According to transition-state theory on HSE06-D3(BJ)//r²SCAN+rVV10, Mo(CO)6 adsorbed on a full inhibitor layer of benzenethiol (bound by PhSH + NH2* → C6H5S* + NH3; 3.4 per nm²), less one molecule per cell, on amorphous Si₃N₄ film surface with NH₂ and NH site densities of 4.3 and 4.3 nm⁻², respectively (supercell area of 1.16 nm²) (remark: not checked against measurements; one patch of a glass that a learned potential made; the slab has a lower form; with estimated vibrations) has a Arrhenius activation energy of molecular desorption (250 °C) of 0.45 eV, a log10 of the rate constant of molecular desorption in s⁻¹ (150 °C) of 11.1, a log10 of the rate constant of molecular desorption in s⁻¹ (250 °C) of 12.1 and a log10 of the rate constant of molecular desorption in s⁻¹ (350 °C) of 12.8.
At the RPBE//rev-vdW-DF2 level, HCOOH* → HCO* + OH* on Rh(111) precovered with 6.0 Cl atoms/nm² (A = 1.01 nm²) (remark: not checked against measurements) shows a reaction energy (each species adsorbed separately) of 0.81 eV.
At the ωB97X-D3(BJ) level, gaseous Pt(SiCl3)Cl(CO)2 shows a dipole moment of 1.18 D.
At the ωB97M-V//ωB97X-D3(BJ) level, the gas-phase dissociation Se(NH2)(NEtMe)⁺ → Se(NH2)⁺ + NEtMe (remark: not checked against measurements; spin-contaminated; the ion is at best metastable) shows a dissociation energy at 0 K of 3.11 eV.